First-principles data

Neutral Ni on the Pd site (Ni_Pd) in IrPdNi₂Si₂ in P4mm (24 atoms per supercell, pure elements as reference) was studied in PBEsol, where its formation energy equals 0.51 eV.

Neutral Cu on the P site (Cu_P) (10-fold site) in ordered Cs₁.₅Rb₀.₅CuP in Pm (32 atoms per supercell, pure elements as reference) was studied in r2SCAN+D4, where its formation energy equals 3.85 eV.

Within AM05, a neutral Sc interstitial (Scᵢ) in Sc₃InO₂ in Pmmn (24 atoms per supercell, pure elements as reference) (remark: doubtful: it includes the strain energy of another functional's geometry) is found to have a formation energy of 3.43 eV.

Within rev-vdW-DF2, a neutral W vacancy (6-fold site) in W3B2 in P4/mbm (30-atom cell, W-rich) (remark: doubtful: it includes the strain energy of another functional's geometry) is found to have a formation energy of 1.82 eV.

Within r2SCAN, a neutral N interstitial (Nᵢ) in Ta₆NbN₇ in Amm2 (28 atoms per supercell, pure elements as reference) is found to have a formation energy of 5.41 eV.

A neutral S vacancy (site 5 of 6) in Hg2Zn5S6Te in R3m (42-atom cell, from the pure elements) was studied in r2SCAN+D3(BJ) (remark: doubtful: it includes the strain energy of another functional's geometry), where its formation energy equals 4.38 eV.

A neutral Mo vacancy in Nb3Mo2 in I4/mmm (25-atom cell, Mo-rich) was studied in PET-OMAD-S (machine-learned potential), where its formation energy equals 2.74 eV.

Within HSE06, a neutral Zr monovacancy (V_Zr) (15-fold site) in Zr₃InN in Cmcm (30 atoms per supercell, pure elements as reference) (remark: doubtful: it includes the strain energy of another functional's geometry) is found to have a formation energy of 3.55 eV.

A neutral Si vacancy (site 2 of 4) in Sn3Si2 in Cm (30-atom cell, Si-rich) was studied in HSE06 (remark: doubtful: it includes the strain energy of another functional's geometry), where its formation energy equals 2.16 eV.

A neutral La vacancy (next to 3 S and 3 Se) in La8GeSe4S3 in R-3m (32-atom cell, from the pure elements) was studied in PBEsol, where its formation energy equals 2.74 eV.

A neutral Mn-on-Al antisite in Al2MnWO8 in Cmmm (48-atom cell, from the pure elements) was studied in HSE06 (remark: doubtful: it includes the strain energy of another functional's geometry), where its formation energy equals 3.24 eV.

A neutral Co monovacancy (V_Co) (14-fold site) in Ru₂Co₂PtAl₅ in P4mm (40 atoms per supercell, pure elements as reference) was studied in PBEsol, where its formation energy equals 1.32 eV.

Within HSE06, a neutral Pd monovacancy (V_Pd) in Ca₄PdAg in P4/mmm (24 atoms per supercell, pure elements as reference) (remark: doubtful: it includes the strain energy of another functional's geometry) is found to have a formation energy of 2.12 eV.

A neutral Y monovacancy (V_Y) (site 2 of 3) in Y₄As₃Te in Pmmm (32 atoms per supercell, pure elements as reference) was studied in r2SCAN, where its formation energy equals 3.65 eV.

Within HSE06, a neutral Ti monovacancy (V_Ti) (3-fold site) in Ti₃SiN₂ in P6₃/mmc (48 atoms per supercell, pure elements as reference) (remark: doubtful: it includes the strain energy of another functional's geometry) is found to have a formation energy of 2.87 eV.

Within LDA, a neutral C interstitial in MoNiB2 in P21/m (32-atom cell, from the pure elements) (remark: doubtful: it includes the strain energy of another functional's geometry) is found to have a formation energy of 2.93 eV.